DFT results

Mn3FeSi4 in No. 146; PBEsol; lattice constant a: 6.304 Å; lattice constant c: 7.689 Å
TlCO2H in No. 52, (001) surface, 8.7 Å film; GAM; ionization energy: 6.10 eV
C15 Laves phase TaV2, Ta-site Na, 1 in 8; SCAN (remark: doubtful); density of states within about 0.4 eV of the Fermi level: 1.137 states/eV per atom
ordered Si0.5Sn0.5 in No. 164, (10-10) surface, 3.7 Å film, hydrogen-capped; r2SCAN; surface energy relative to the bulk and H2 molecules: 0.247 J/m²